Computed values

Formula, Space group, Functional, net magnetic moment μ [μB/atom]
La2ZnZrO6, No. 14, DFT (r2SCAN), 0.00
Na4CoO4, No. 14, DFT (r2SCAN), 0.00
TiNbZn6, No. 225, DFT (r2SCAN), 0.19
SbAsO3, No. 33, DFT (r2SCAN), 0.00
Zn(CN)2 (zinc(II) cyanide), No. 102, hybrid DFT (HSE06), 0.00
fcc scandium trihydride, -, DFT (r2SCAN), 0.00
MnP2O7, No. 5, r²SCAN+U, 0.00
CsRb3AuCl3, Pm-3m, r²SCAN+rVV10, 0.00